Computed values

sX-LDA gives YPd5Sb (P4/mmm) a density of states within about 0.2 eV of the Fermi energy of 0.252 states/eV per atom.
TASK predicts that BeCdO2 (Pmn21) has a calculated electronic band gap of 2.42 eV.
r2SCAN gives Tl2ZnF4 (I4/mmm) a min. optical phonon freq. at Γ (imag. as negative) of 35.49 cm^-1, a ⟨ε∞⟩ of 3.398, a mean long-wavelength refractive index of 1.843 and an extraordinary minus ordinary refractive index of -0.011.
PBEsol predicts that BaSrCuGe (R3m) has a room-temperature resistivity of 81.8 micro-ohm cm.